Simulation summary

Within binary-encounter-Bethe (BEB) theory on Hartree-Fock orbitals with an ωB97M-V threshold, gaseous NO (name: nitric oxide) (remark: not checked against measurements) is found to have an electron-impact ionisation rate coefficient for Maxwellian electrons at kT = 2 eV of 3.9e-17 m³/s, an electron-impact ionisation rate coefficient for Maxwellian electrons at kT = 3 eV of 3e-16 m³/s, an electron-impact ionisation rate coefficient for Maxwellian electrons at kT = 5 eV of 2.1e-15 m³/s and an electron-impact ionisation rate coefficient for Maxwellian electrons at kT = 10 eV of 1.3e-14 m³/s.